First-principles data

formula; symmetry; system; theory; result
AuMgO₂; Cmmm; -; DFT (PBEsol); mean atomic volume 11.9 Å³ per atom
B2 RuV; -; -; r2SCAN+SOC; "density of states N(E) averaged over approximately EF ± 0.2 eV 1.556 states/eV per atom; average vF 3.160 10⁵ m/s"
S₂Se₂VW; P3m1; neutral vanadium-on-tungsten antisite (next to 3 S and 3 Se), cell size N_atoms = 36; r2SCAN+rVV10; "density of states N(E) averaged over approximately EF ± 0.4 eV 0.279 states/eV per atom; spin polarization near the Fermi level -24.15 %; net spin magnetisation per cell 6.168 Bohr magnetons; largest atomic spin magnetic moment 1.002 Bohr magnetons"
Co₂Ga₅La; Immm; (010) face, 10.2 Å thick layer; DFT (r2SCAN); "mean nearest-neighbour distance 2.420 Å; slab thickness between the outermost nuclei 9.287 Å; shortest interatomic contact 2.253 Å"
AsN₂SbTi₄; P-6m2; Se_N, site fraction 1/8; MACE-MPA-0 (machine-learned potential); substitutional energy 3.01 eV
FeRh₄Si₂; R-3m; -; hybrid DFT (HSE06); computed E_gap 0.00 eV
GaRhZr; P-62m; (10-10) face, 18.7 Å thick layer; DFT (PBEsol); workfunction 4.10 eV
IrPtZnZr; I-4m2; Nb_Zr, site fraction 1/8; DFT (r2SCAN); substitutional energy 0.99 eV